Computed values

HSE06 run on InTa₃ (P4/mmm, no. 123) finished: DOS near E_F (about ±0.2 eV) = 0.380 states/eV per atom, Fermi-surface average of v_F = 5.474 10⁵ m/s
PBEsol run on pyrargyrite (Ag₃SbS₃) (R3c, no. 161) finished: formation energy per atom = -0.14 eV/atom [experiment: formation enthalpy = -141 kJ/mol, or -0.209 eV/atom (298 K, EMF)]
PBEsol run on Bi3SbNb4O16 (P1) (remark: doubtful: the cell isn't fully relaxed) finished: formation energy per atom = -2.17 eV/atom
LDA run on SnY₂CaN (P4/mmm, no. 123) finished: lowest optical phonon frequency at Γ (imaginary shown as negative) = 116.3 1/cm
r2SCAN run on YNaSeTe (I2₁2₁2₁, no. 24), biaxially strained by -1.6% in the (001) plane finished: lowest optical phonon frequency at Γ (imaginary shown as negative) = 53.59 1/cm, one-third of the trace of the high-frequency dielectric tensor = 4.740, isotropically averaged refractive index n(λ → ∞) = 2.177
LDA run on SnZrTiS₂Se₄ (Cm, no. 8) finished: average volume per atom = 22.2 Å3/atom
LDA run on VLi₃S₂Se₂ (Cmm2, no. 35) finished: one-third of the trace of the high-frequency dielectric tensor = 3.483, isotropically averaged refractive index n(λ → ∞) = 1.866
SCAN run on ZnCdPt₂ (Pmmm, no. 47), fixed Pt₂AgZn cell finished: DOS near E_F (about ±0.2 eV) = 0.248 states/eV per atom, Fermi-surface average of v_F = 10.39 10⁵ m/s
r2SCAN+D3(BJ) run on SiBr₃ (R3̄, no. 148), external pressure of 1 GPa (remark: without LO-TO splitting) finished: highest Γ-point phonon frequency = 565 1/cm
HSE06 run on TaScO₄ (C2/m, no. 12) finished: formation energy per atom = -3.34 eV/atom
LDA run on InSe (I4/mmm) finished: DOS near E_F (about ±0.2 eV) = 0.304 states/eV per atom, Fermi-surface average of v_F = 3.859 10⁵ m/s
r2SCAN+D3(BJ) run on Mo3S3Se2Te (P3m1), +0.8% uniaxial strain along [1-100] finished: unit cell dimension a = 3.291 angstrom, cell length c = 19.20 angstrom, mass per unit volume = 6.202 g/cc, average nearest-neighbor distance = 2.482 angstrom, d_min(S–first shell) = 2.406 angstrom, maximum distance from S to its first-shell neighbors = 2.434 angstrom
HSE12s run on NiCo2In3 (P4/mmm) (remark: doubtful) finished: elastic stiffness coefficient c44 = 55.82 GPa, Poisson's ratio (Voigt–Reuss–Hill average) = 0.303, longitudinal sound velocity v_l (polycrystalline) = 4.161 km/s, polycrystalline transverse sound velocity = 2.211 km/s, θ_D from the mean sound velocity = 287.6 K
HISS run on La₃Te₂S (P3̄m1, no. 164) (remark: without LO-TO splitting) finished: highest Γ-point phonon frequency = 255 1/cm
rev-vdW-DF2 run on In₂AuZr (P4/mmm, no. 123) finished: lowest optical phonon frequency at Γ (imaginary shown as negative) = 53.50 1/cm
RS-DDH run on TlNa₂Cl₃ (Immm, no. 71) finished: calculated minimum direct energy gap = 5.470 eV